DFT results

[optB88-vdW//rev-vdW-DF2] reaction Ru(acac)* → Ru* + acac* on Ru(10-11), acac: acetylacetonate (remark: the same calculation in rev-vdW-DF2 missed its lab check; close to its periodic image, so may depend on the cell's size; the barrier may be too low, as DFT didn't follow the whole path): forward barrier E_a,fwd, referenced to the adsorbed reactant = 0.68 eV
[ωB97X-D3(BJ)] gaseous HfCl(OMe)3, name: chlorotrimethoxohafnium: ZPE = 3.430 eV
[LAK] orthorhombic LuNiC2 (No. 38), crystal structure from r²SCAN, cell edges a, b, c in order of increasing length (remark: the lattice has imaginary phonons at 295 K in one or more functionals): average Fermi velocity = 5.15 ×10⁵ m/s
[B2GP-PLYP-D3(BJ)//ωB97X-D3(BJ)] the gas-phase dissociative ionization e⁻ + RhH(PF3)4 → Rh(PF3)4 + H⁺ + 2 e⁻ (remark: not checked against measurements): thermochemical threshold E_th(0 K) = 16.78 eV
[RPBE ΔSCF on r2SCAN+rVV10 geometries] pristine RuAl (110) facet, surface Ru atom (bonded to 6 Al and 4 Ru, and to Cl and Al of the adsorbate; 0.1 Å above the adsorbate-free surface's top heavy atom) beside reacted AlCl3 (split into AlCl2 (on Ru) and Cl (on Al and Ru)), coverage 1.00 × 10¹⁴ cm⁻² (remark: its lab check passed, but had no case like this; its calibration, in a metal, may not carry over; other products may be lower): BE(Ru 3d5/2) relative to the Fermi edge with single-line experimental calibration = 278.82 eV
[HSE06 on r2SCAN+rVV10 geometries] the 180° domain wall on (10-10) in wurtzite Zn0.667Mg0.333O, the zigzag inversion boundary IDB*, one random arrangement of 216 sites (remark: not checked against measurements): domain wall energy = 131 mJ/m², mean barrier for sideways motion of the flat domain wall by one step = 214 mJ/m²
[LAK on r2SCAN geometries] InGaZnO4 in the amorphous state, O atom (bonded to 2 In and 1 Ga; 3.02 Å from the defect) at an O vacancy holding one H (charge +1; as H on metal; the missing O was bonded to 3 In and 1 Zn; nearest metals Zn at 1.9 Å, In at 2.0 Å, In at 2.4 Å, In at 2.4 Å and Ga at 3.5 Å) (remark: such values missed their lab check; a learned potential made the glass): ¹⁷O C_Q = 5.21 MHz
[r2SCAN] wurtzite-type GaN with lanthanum substituted on 8.33% of the cation sites, Ga44La4N48 SQS (one configuration), (0001) film strained biaxially by -3%, homogeneous +P to -P or reverse switching through the layered hexagonal structure (remark: not checked against measurements): energy barrier for polarization reversal = 531.0 meV per formula unit, E_reversed − E_initial (dopants fixed in place) = 0.5 meV per formula unit, half the switched polarization along c = 138.7 μC/cm²
[scalar-relativistic r2SCAN] free pair of neutral xenon and gold atoms, unrestricted formalism, lowest electronic state obtained: spin-squared expectation value ⟨S²⟩ at 2.6 Å = 0.76, spin-squared expectation value ⟨S²⟩ at 2.8 Å = 0.75
[r2SCAN] cuprite (Cu2O), Cl(O) center (remark: this charge state isn't settled): nearest-neighbor Cl-Cu distance (charge state +1) = 2.15 Å, off-center displacement of Cl (charge state +1) = 0.40 Å, nearest-neighbor Cl-Cu distance (charge state 0) = 2.26 Å, off-center displacement of Cl (charge state 0) = 1.59 Å, nearest-neighbor Cl-Cu distance (charge state -1) = 2.31 Å, off-center displacement of Cl (charge state -1) = 1.73 Å
[r2SCAN molecular dynamics] α-cristobalite SiO2(101) with 2.4 OSiMe3 and 2.4 OH per nm², recoil ejection of CH3 from the surface, kick along the outward normal to the group CH3 as a whole, which has 1 C-Si bond to the surface and whose C lies 1.00 Å below the highest atom, 1.63 nm² cell at 0 K (remark: not checked against measurements): estimated outward kinetic energy of the ejected CH3 after a recoil of 5.055 eV = 0.17 eV, estimated outward kinetic energy of the ejected CH3 after a recoil of 6.265 eV = 1.56 eV
[CCSD(T)//PBE0-D3(BJ)] the gas-phase reaction AlH2(SH) → AlH + H2S (remark: not checked against measurements): enthalpy of activation, ΔH‡, at T = 298 K for one step = 277.3 kJ mol⁻¹
[r2SCAN-D4//ωB97X-D3(BJ)] reactant complex of the gas-phase insertion Al(CH3CH(CH3)O)(CH3)2 + SiCl2 → Al(CH3CH(CH3)O)(SiCl2CH3)(CH3), 2S+1 = 1 (remark: not checked against measurements): enthalpy change from the free reactants at 298 K = -70.4 kJ mol⁻¹
[r2SCAN] La dissolved interstitially in amorphous silicon nitride SiN:H with 20% H, E_F at midgap (remark: not checked against measurements; the glass is a bond-switching model; the guest binds to a flaw of the glass in some cells): energetically favoured charge state = 1 e
[HSE06 on r2SCAN geometries] amorphous mixed oxide of indium, gallium and zinc in the atomic proportions 2:1:1, O atom (bonded to 3 In at 2.03 to 2.16 Å), defect-free, melt-quenched sample 4 (remark: such values missed their lab check; a learned potential made the glass): ¹⁷O C_Q = 5.87 MHz
[r2SCAN ΔSCF] TiN(001)/a-HfO2/a-SiO2/TiN(001) with 1.7 nm⁻² of excess O, O atom (bonded to 1 Al at 1.89 Å, 2 Hf at 2.07 to 2.16 Å and 1 Ti at 2.22 Å; bonded to the added Al; 2.1 Å into the amorphous HfO2 from the electrode's outer plane) at Al on N's site (2.3 Å into the amorphous HfO2 from the electrode's outer plane) in a stack (remark: atoms' shifts narrowly missed their lab check; one small model of the interface; includes a wider rearrangement of the stack; atoms move off their sites; the shift's zero is unsure by a few tenths of an eV): ΔE_B(O 1s) relative to the mean E_B 3 to 5.5 Å from the metal in amorphous HfO2 without the defect = 0.53 eV
[PBE0-D3(BJ)] gaseous In(OAc): dipole moment of the molecule, μ = 0.50 D, HOMO energy, E_HOMO = -6.80 eV, theoretical energy difference between the LUMO and the HOMO = 5.20 eV, ZPE correction to the electronic energy = 132.3 kJ mol⁻¹, standard molar entropy at 298 K = 343 J/(mol K), wavenumber of the strongest IR-active mode in the harmonic approximation = 1502 1/cm
[r2SCAN] beta-Ga2O3 (C2/m), Ge migration by the vacancy mechanism, path: the lowest for long-range travel along one line, on Ga's site, paired with a vacancy of Ga, charge -2 (remark: not checked against measurements): lowest principal component of the activation elastic dipole tensor, transition state minus the orientation average of the ground state (positive if the crystal expands) = -10.4 eV, middle principal value of the elastic dipole difference between the transition state and the orientational average of the ground state, positive for expansion = -4.0 eV, highest principal value of the activation elastic dipole tensor (saddle point minus orientation-averaged ground state, positive for expansion) = 8.6 eV
[LAK ΔSCF on r2SCAN geometries] amorphous mixed oxide of indium, gallium and zinc in the atomic proportions 2:1:3, Zn atom (neighbours O at 1.91, 1.95, 2.05 and 2.22 Å; nearest metal Ga at 2.90 Å), defect-free, melt-quenched sample 2 (remark: not checked against measurements; a learned potential made the glass): Zn 2p XPS binding energy shift vs. the mean over Zn atoms in the defect-free film = 0.90 eV
[ωB97M-V/C-PCM//B3LYP-D4 with no outer waters and a literature proton hydration energy] [TeO2(OH)]⁻ + H2O = [TeO2(OH)2]²⁻ + H⁺ (aqueous) (remark: the same calculation in ωB97M-V/SMD missed its lab check): pKa value at 25 °C = 22.0
[B2GP-PLYP-D3(BJ)//ωB97X-D3(BJ)] gas-phase electron-impact dissociative ionization HCOCl + e⁻ → O⁺ + CHCl + 2e⁻ (remark: not checked against measurements; a ground state's spin is unsure): thermochemical threshold E_th(0 K) = 21.40 eV
[harmonic transition-state theory on rev-vdW-DF2] formation of NH2* and H* from NH3* on the Rh(111) slab with Cp preadsorbed at a surface density of 1.3 nm⁻², simulation cell of 1.57 nm² in the surface plane (remark: this method missed its lab check on clean surfaces' barriers): log10 of the rate constant of the forward reaction in s⁻¹ at 200 °C = 1.2, log10 of the rate constant of the forward reaction in s⁻¹ at 300 °C = 3.2, log10 of the rate constant of the forward reaction in s⁻¹ at 400 °C = 4.7, log10 k_b (s⁻¹ per site, unit coverages) at 300 °C = 3.6, decadic logarithm of the reactive sticking coefficient at 300 °C in the absence of blocking by the layer = -4.2
[ωB97X-D3(BJ)] gaseous Si(NEt2)(OMe)3⁺, doublet, cation of: (diethylamino)trimethoxysilane: Si–N separation = 1.827 Å, center–ligand internuclear distance R(Si–O) = 1.598 Å, smallest nitrogen–silicon–oxygen angle = 101 deg, largest ∠N–Si–O = 105 deg, smallest ∠(O–Si–O) = 112 deg, θ_max(O–Si–O) = 117 deg
[r2SCAN+rVV10] freestanding (10-10)-oriented film of wurtzite ZnO (P63mc, 6 cation layers thick), 2×1 in-plane cell, uptake of 1 H2O per face per 34 Å² (remark: not checked against measurements): bulk-referenced out-of-plane strain between cation planes 1 and 2 (labeled from the surface, two-face average) = -0.9 %, bulk-referenced out-of-plane strain between cation planes 2 and 3 (labeled from the surface, two-face average) = -0.2 %, bulk-referenced out-of-plane strain between cation planes 3 and 4 (labeled from the surface, two-face average) = -0.1 %